2×1 reconstructed Si0.5Ge0.5(100) surface, each dimer atom bearing one H, with O added at a density of 6.5 per square nanometre, recoil ejection of SiHO2 from the surface, kick along the outward normal to the group SiHO2 as a whole with ligands that it shared with its neighbours, which has 1 Si-O, 1 O-Ge and 1 O-Si bonds to the surface and whose Si lies 1.21 Å below the highest atom, 1.22 nm² cell at 0 K by RPBE on r2SCAN geometries (remark: not checked against measurements) => ΔE for removal of neutral SiHO2 to infinity (all atoms frozen) 10.23 eV